Calculated properties

1. Ca1 Fe3 O12 Ti4 in Im-3, #204: r²SCAN+U (remark: the magnetic order is undecided) net magnetic moment μ 0.6 μB/atom
2. Ag1 Ga1 I4 in I-4, #82: r²SCAN+rVV10 net magnetic moment μ 0.0 μB/atom
3. Cd1 Pb15 Te16 in Im-3m, #229: HSEsol net magnetic moment μ 0.0 μB/atom
4. Ag1 La1 O4 Ti1 in P4/nmm, #129: r²SCAN+rVV10 net magnetic moment μ 0.0 μB/atom
5. Ga3 Ir1 in P42/mnm, #136: r2SCAN meta-GGA net magnetic moment μ 0.0 μB/atom
6. Ag1 C4 N3 in Ima2, #46: r²SCAN+rVV10 net magnetic moment μ 0.0 μB/atom
7. Au1 Ga15 Se40 in P1, #1: r²SCAN+rVV10 net magnetic moment μ 0.0 μB/atom
8. scheelite-type ZrGeO4: HSE06 hybrid DFT net magnetic moment μ 0.0 μB/atom
9. Hf3 N2 in P-3m1, #164: r2SCAN meta-GGA net magnetic moment μ 0.0 μB/atom
10. Al2 B1 Fe6 in P-62m, #189: r2SCAN meta-GGA net magnetic moment μ 1.6 μB/atom
11. Rb2Pd3PtO6 in R-3m: r2SCAN meta-GGA net magnetic moment μ 0.0 μB/atom
12. Bi4GeS7 in P-3m1: r²SCAN+rVV10 net magnetic moment μ 0.0 μB/atom
13. Fe1 In7 O28 V8 in C2, #5: r²SCAN+U net magnetic moment μ 0.3 μB/atom
14. CaB4 in Pnma: r2SCAN meta-GGA net magnetic moment μ 0.0 μB/atom
15. Bi5 Pt3 Sn1 in P31m, #157: DFT (PBEsol) net magnetic moment μ 0.0 μB/atom
16. Be1 Cs1 P1 in P4/nmm, #129: r2SCAN meta-GGA net magnetic moment μ 0.0 μB/atom